First-principles data

orthorhombic SrRuO4 (No. 57) | r2SCAN | V/N 12.3 Å3/atom